DFT results

## rhodium vanadate (RhVO4) (P2/c)
r2SCAN meta-GGA results
density: 6.11 g/cm³
energy above the convex hull of competing phases: 38 meV per atom
cohesive energy per atom: 5.40 eV per atom

## Be2ScGe2 (P-3m1)
r2SCAN meta-GGA results
density: 4.37 g/cm³
cohesive energy per atom: 4.13 eV per atom
density of states at the Fermi level: 0.33 per eV per atom